First-principles data

We ran HSE06 on the (101) surface of WCo3Al2 in P4/mmm (5.3 Å film) and found that its calculated bandgap energy is 0.0 eV.
We ran r2SCAN+rVV10 on rhombohedral Cr4V3(11-20) in R3m (t_film = 4.0 Å) and found that its calculated bandgap energy is 0.0 eV.
When tetragonal TaTi4N4(1 0 0) in I4/m (t_film = 10.0 Å) is calculated with HSE06, the calculated bandgap energy is 0.0 eV.
When tetragonal Ag5Zr3(1 1 0) in P4/mmm (t_film = 9.4 Å) is calculated with HISS, the calculated bandgap energy is 0.0 eV.
We ran HSE06 on the (010) surface of NbRhNi in Amm2 (3.6 Å film) and found that its calculated bandgap energy is 0.0 eV.
We ran HSE06 on a sheet of MoTe2 in P-6m2 (4 layers) and found that its calculated bandgap energy is 1.4 eV. In experiments on MoTe2 (phase not stated), the optical gap is 1.1 eV (monolayer, direct gap).
We ran HSE06 on tetragonal AgCsCl2(1 0 0) in P4/nmm (t_film = 9.9 Å) and found that its calculated bandgap energy is 3.9 eV. In the lab, AgCsCl2 (Cmcm) shows an optical gap of 4.38 eV (powder, indirect, microcrystals grown with NaCl additive (Na/Ag = 0.5), Tauc plot).
We ran HSE12 on triclinic Hg2Au3AgO8 in P-1 and found that its calculated bandgap energy is 2.2 eV.
When a 2D sheet of rhombohedral V3NbTe8 in R-3m (1-layer slab) is calculated with HSE06+D3(BJ), the calculated bandgap energy is 0.0 eV.
When tetragonal Ni2PtCo2(1 1 0) in I4/mmm (t_film = 7.3 Å) is calculated with HSE06, the calculated bandgap energy is 0.0 eV.
When the (010) surface of Sr6SeTe5 in C2/m (13.9 Å film) is calculated with HSE12s, the calculated bandgap energy is 2.2 eV.
We ran HSE06+D3 on a 2D sheet of monoclinic AgNCO in P21/m (1-layer slab) and found that its calculated bandgap energy is 4.6 eV.
When monoclinic In2Ag2Au7 in C2/m is calculated with HSE06, the calculated bandgap energy is 0.0 eV.
We ran HSE06 on tetragonal SnNb2(0 0 1) in I4/mmm (t_film = 4.5 Å) and found that its calculated bandgap energy is 0.0 eV.
When monoclinic NiCo4RuFe4 in Pm is calculated with PBEsol+SOC, the calculated bandgap energy is 0.0 eV.
When orthorhombic KCNS is calculated with LDA, the calculated bandgap energy is 3.9 eV.
We ran PBEsol+DMFT on monoclinic SnPtNiLa2 in Pm and found that its calculated bandgap energy is 0.0 eV.
When orthorhombic SnAu2SrS4 in I222 is calculated with HSE03, the calculated bandgap energy is 1.7 eV.
When orthorhombic PbCsI2Cl in Pmn21 is calculated with HSE06, the calculated bandgap energy is 3.5 eV.
When a 2D sheet of monoclinic SnW2S4Se2 in Cm (2-layer) is calculated with LDA, the calculated bandgap energy is 0.3 eV.
When monoclinic YO2(0 1 0) in C2/m (t_film = 5.6 Å) is calculated with LAK, the calculated bandgap energy is 2.5 eV.
We ran HSE06 on a slab model of the (001) surface of SnPd2Ca (≈11-Å-thick layer, indices in the ordered crystal's lattice basis) and found that its calculated bandgap energy is 0.0 eV.
When the (010) surface of Tl2Cu2HfS4 in C2/m (7.4 Å film) is calculated with HSE06, the calculated bandgap energy is 2.3 eV.
When orthorhombic AcBr2I(0 1 0) in Cmcm (t_film = 12.2 Å) is calculated with HISS, the calculated bandgap energy is 4.4 eV.
When rhombohedral BiInO2(10-10) in R-3m (t_film = 8.7 Å) is calculated with HISS, the calculated bandgap energy is 0.0 eV.
When rhombohedral Co2IrSc4(10-11) in R-3m (t_film = 11.2 Å) is calculated with r2SCAN, the calculated bandgap energy is 0.0 eV.
We ran HSE06 on the (101) surface of CaZn4Al2 in I4/mmm (12.3 Å film) and found that its calculated bandgap energy is 0.0 eV.
When hexagonal NbScN2 in P63/mmc is calculated with HISS, the calculated bandgap energy is 0.7 eV.
We ran HSE06 on tetragonal Sc2La2Ge2N(1 0 0) in I4/mmm (t_film = 4.4 Å) and found that its calculated bandgap energy is 0.0 eV.
We ran HSE06 on Cr2Al in P-3m1 and found that its calculated bandgap energy is 0.0 eV.
We ran HSE06 on monoclinic RuPS(1 0 0) in P21/c (t_film = 10.7 Å) and found that its calculated bandgap energy is 0.9 eV.
When trigonal InCaLiF6 in P3 is calculated with HSE06, the calculated bandgap energy is 6.8 eV.